Computed values

| Compound | Symmetry | Case | Theory | Remark | Result |
|---|---|---|---|---|---|
| AlInMgO6Pb | R3 | - | HSE06 | doubtful | mh* (harmonic average over directions) 3.455 m_e |
| K2O | P42/mnm | - | HSE06 | - | computed min. direct gap 1.877 eV |
| Se4SrY2 | P2/m | - | WC | - | computed VBM–CBM gap 1.05 eV |
| Ag2Co3 | I4/mmm | - | PET-OMat-S (machine-learned potential) | - | lowest optical-branch frequency at the BZ center (negative for an imaginary mode) 82.33 cm⁻¹ |
| LaY5Bi6 | C2/m | - | PET-MAD-S 1.6 (machine-learned potential) | - | V/N 32.4 Å³ per atom |
| BaC6Ta4 | P4/mmm | under uniaxial strain of -1% in the [110] direction | CHGNet 0.3.0 (machine-learned potential) | - | E(ε) − E(0) 0.810 meV/atom; uniaxial tensile stress (negative in compression) -1.657 GPa |
| O | P42/mnm | - | r2SCAN+D4 | - | net magnetization 1.00 μ_B/atom |
| Al2CoCu | I4/mmm | under uniaxial strain of +1% in the [110] direction | TM | - | near-Fermi-level density of states (DOS, window half-width ≈ 0.2 eV) 0.485 states/eV per atom |
| CGeSi | P-3m1 | -3.6% biaxial strain parallel to (0001) | rev-vdW-DF2 | - | computed VBM–CBM gap 0.00 eV |
| Tl2TeO2F4 | I4/m | - | LDA | - | mh* (harmonic average over directions) 1.310 m_e |
| CuGe6Pt3 | R-3m | under uniaxial strain of +1% in the [0001] direction | r²SCAN | - | V/N 17.6 Å³ per atom |
| Br4C | C2/c | at p = 8 GPa | r2SCAN+D3(BJ)-ATM | - | V/N 21.4 Å³ per atom |